Calculated properties

Within GGA-PBEsol, randomly placed W atoms on Cu sites in Cu in Fm-3m (12.0 per 100 lattice sites) is found to have a typical W–W NN distance of 2.51 Å, a typical d_NN(W→Cu) of 2.56 Å and a typical Cu–Cu NN distance of 2.50 Å.
Within GGA-PBEsol, randomly placed W atoms on Al sites in tetragonal CuAl2 in I4/mcm (defect-to-lattice-site ratio 11.9:100, corresponding to 18% of the aluminum positions) (remark: a cell changed shape, which a film might not allow) is found to have a typical W–W NN distance of 2.63 Å, a typical d_NN(W→Cu) of 2.62 Å, a typical d_NN(W→Al) of 2.63 Å, a typical Cu–Cu NN distance of 2.36 Å, a typical d_NN(Cu→Al) of 2.47 Å and a typical Al–Al NN distance of 2.72 Å.